First-principles data

triclinic Li₂BiAsF₁₂ (#2)
functional: PBE
remark: doubtful
lattice parameter along the a axis: 5.279 angstrom
c: 9.158 angstrom

orthorhombic Ta₂O₅ (#65), -1.6% biaxial strain in the (001) plane
functional: LDA
lattice parameter along the a axis: 3.760 angstrom
unit-cell edge length b: 12.74 angstrom
c: 3.856 angstrom
ρ_calc: 7.944 g/cm^3
average distance from each atom to its closest neighbor: 1.906 angstrom
minimum first-shell coordination distance d_min of O: 1.866 angstrom
lab value: unstrained Ta2O5 (phase not stated): density = 8.311 g/cm³

monoclinic HfZrS₂Se₂ (#8), +1.5% uniaxial strain along [001]
functional: PBE+D3(BJ)
lattice parameter along the a axis: 13.45 angstrom
unit-cell edge length b: 3.664 angstrom
c: 6.451 angstrom
ρ_calc: 5.867 g/cm^3
average distance from each atom to its closest neighbor: 2.586 angstrom
minimum first-shell coordination distance d_min of Se: 2.671 angstrom

monoclinic Mg₂Cd₃HgTe₆ (#8), +2% biaxial strain in the (100) plane
functional: PBE
lattice parameter along the a axis: 19.75 angstrom
unit-cell edge length b: 4.766 angstrom
c: 9.507 angstrom
ρ_calc: 5.169 g/cm^3
average distance from each atom to its closest neighbor: 2.853 angstrom
minimum first-shell coordination distance d_min of Te: 2.833 angstrom

HfSn2SiO8 (Pmmm), -2% biaxial strain in the (001) plane
functional: r²SCAN
lattice parameter along the a axis: 3.023 angstrom
unit-cell edge length b: 6.433 angstrom
c: 6.689 angstrom
ρ_calc: 7.303 g/cm^3
average distance from each atom to its closest neighbor: 1.927 angstrom
minimum first-shell coordination distance d_min of Hf: 1.963 angstrom

Ba2SrTi3O9 (P4mm)
functional: PBE
lattice parameter along the a axis: 3.973 angstrom
c: 12.34 angstrom
ρ_calc: 5.542 g/cm^3
average distance from each atom to its closest neighbor: 2.085 angstrom
minimum first-shell coordination distance d_min of Sr: 2.696 angstrom
maximum first-shell bond length around strontium: 2.909 angstrom

trigonal GaAl₂P₃ (#156), -2.4% biaxial strain in the (0001) plane
functional: LDA
lattice parameter along the a axis: 3.741 angstrom
c: 9.514 angstrom
ρ_calc: 3.119 g/cm^3
average distance from each atom to its closest neighbor: 2.314 angstrom
minimum first-shell coordination distance d_min of Al: 2.314 angstrom
maximum first-shell bond length around aluminum: 2.349 angstrom

SnCd3Se2Te2 (P4mm), +1% biaxial strain in the (001) plane
functional: rev-vdW-DF2
lattice parameter along the a axis: 4.269 angstrom
c: 11.86 angstrom
ρ_calc: 6.677 g/cm^3
average distance from each atom to its closest neighbor: 2.876 angstrom
minimum first-shell coordination distance d_min of Se: 2.821 angstrom
maximum first-shell bond length around selenium: 3.019 angstrom

tetragonal AlAsO₄ (#82)
functional: PBEsol
lattice parameter along the a axis: 5.122 angstrom
c: 7.566 angstrom
ρ_calc: 2.776 g/cm^3
average distance from each atom to its closest neighbor: 1.706 angstrom
minimum first-shell coordination distance d_min of O: 1.696 angstrom
maximum first-shell bond length around oxygen: 1.756 angstrom
lab value: AlAsO4 (alarsite, P3121): density = 3.32 g/cm³

monoclinic CuZn₄ (#12)
functional: PBE
lattice parameter along the a axis: 16.64 angstrom
unit-cell edge length b: 2.738 angstrom
c: 6.422 angstrom
ρ_calc: 7.700 g/cm^3
average distance from each atom to its closest neighbor: 2.611 angstrom
lattice parameter β (conventional cell): 106.6 deg

Ho2MnCo2Al (Amm2)
functional: PBE
lattice parameter along the a axis: 8.353 angstrom
unit-cell edge length b: 5.315 angstrom
c: 9.023 angstrom

RuAg (Cmmm), at 6 GPa
functional: PBEsol
lattice parameter along the a axis: 2.738 angstrom
unit-cell edge length b: 4.518 angstrom
c: 4.747 angstrom
ρ_calc: 11.81 g/cm^3
average distance from each atom to its closest neighbor: 2.642 angstrom
minimum first-shell coordination distance d_min of Ru: 2.642 angstrom

orthorhombic SrPbSiGeO₆ (#47), +3% biaxial strain in the (001) plane
functional: PBEsol
lattice parameter along the a axis: 3.879 angstrom
unit-cell edge length b: 5.448 angstrom
c: 5.232 angstrom
ρ_calc: 7.382 g/cm^3
average distance from each atom to its closest neighbor: 2.020 angstrom
minimum first-shell coordination distance d_min of O: 1.829 angstrom

rhombohedral MoSeTe (#160)
functional: PBE+D3(BJ)
lattice parameter along the a axis: 3.395 angstrom
c: 19.73 angstrom
ρ_calc: 7.649 g/cm^3
average distance from each atom to its closest neighbor: 2.596 angstrom

GeS, sheet
functional: PBE
lattice parameter along the a axis: 3.656 angstrom
average distance from each atom to its closest neighbor: 2.423 angstrom
out-of-plane distance between the outermost atoms: 2.563 angstrom
minimum first-shell coordination distance d_min of S: 2.423 angstrom
maximum first-shell bond length around sulfur: 2.469 angstrom

RbKPtI6 (F-43m)
functional: PBEsol
lattice parameter along the a axis: 11.10 angstrom
ρ_calc: 5.247 g/cm^3
average distance from each atom to its closest neighbor: 2.948 angstrom